Mo3WO12 (Im-3m) by DFT (r2SCAN) → G_H 126.7 GPa, isotropic Young's modulus in the Voigt–Reuss–Hill (VRH) scheme 322.7 GPa, highest Gamma-point phonon wavenumber of the calculated cell 1017 cm⁻¹, Hill-averaged Poisson ratio 0.273, longitudinal wave speed c_L in a polycrystal 8.963 km s⁻¹, transverse wave speed c_T in a polycrystalline solid 5.006 km s⁻¹
HfTiN2 (P-6m2) by SevenNet-0 (machine-learned potential) → G_H 120.1 GPa, isotropic Young's modulus in the Voigt–Reuss–Hill (VRH) scheme 315.1 GPa, elastic tensor component C11 417.1 GPa, elastic tensor component C12 197.1 GPa, elastic tensor component C13 186.4 GPa, elastic tensor component C33 549.7 GPa
Li18SbAs5 (P-62m) by MACE-MPA-0 (machine-learned potential) → G_H 30.05 GPa, isotropic Young's modulus in the Voigt–Reuss–Hill (VRH) scheme 70.50 GPa, highest Gamma-point phonon wavenumber of the calculated cell 462.6 cm⁻¹, energy relative to the composition-weighted average of Li3Sb and Li3As in their P63/mmc forms 7.181 meV per atom
palladium(II) sulfide (P4_2/mmc) by DFT (r2SCAN) → G_H 21.46 GPa, isotropic Young's modulus in the Voigt–Reuss–Hill (VRH) scheme 60.50 GPa, elastic tensor component C11 159.2 GPa, elastic tensor component C12 48.01 GPa, elastic tensor component C13 102.6 GPa, elastic tensor component C33 246.8 GPa
Si3Ge2Sn (P3m1) by DFT-PBE → G_H 43.68 GPa, isotropic Young's modulus in the Voigt–Reuss–Hill (VRH) scheme 107.2 GPa, elastic tensor component C11 125.0 GPa, elastic tensor component C12 37.28 GPa, elastic tensor component C13 29.92 GPa, elastic tensor component C33 145.3 GPa
InGaO3 (R3m) by MACE-MPA-0 (machine-learned potential) → G_H 66.84 GPa, isotropic Young's modulus in the Voigt–Reuss–Hill (VRH) scheme 175.8 GPa, elastic tensor component C11 245.4 GPa, elastic tensor component C12 138.2 GPa, elastic tensor component C13 103.7 GPa, elastic tensor component C33 244.8 GPa
HfZrTiN3 (Imm2) by MACE-MPA-0 (machine-learned potential) → G_H 129.3 GPa, isotropic Young's modulus in the Voigt–Reuss–Hill (VRH) scheme 332.5 GPa, Hill-averaged Poisson ratio 0.285, longitudinal wave speed c_L in a polycrystal 6.984 km s⁻¹, transverse wave speed c_T in a polycrystalline solid 3.827 km s⁻¹, elastic-constant Debye temperature T_D 566.6 K
Nb2VCN2 (I4/mmm) by PET-OMat-S (machine-learned potential) → G_H 130.0 GPa, isotropic Young's modulus in the Voigt–Reuss–Hill (VRH) scheme 334.6 GPa, elastic tensor component C11 484.3 GPa, elastic tensor component C12 270.7 GPa, elastic tensor component C13 116.5 GPa, elastic tensor component C33 422.3 GPa